- WO3 in P4/nmm, Rh substituting for W, 1 in 8: r2SCAN meta-GGA net spin magnetization integrated over the cell 3 Bohr magnetons, largest atomic spin magnetic moment 0.967 Bohr magnetons
- FePt$_3$ in P4/mmm, #123, vanadium replacing Fe, 1 in 8: r2SCAN+rVV10 (remark: doubtful) density of states N(E) averaged over approximately E$_F$ ± 0.4 eV 0.723 states/eV per atom, spin polarisation near the Fermi level 0.62 %, net spin magnetization integrated over the cell 5.411 Bohr magnetons, largest atomic spin magnetic moment 3.615 Bohr magnetons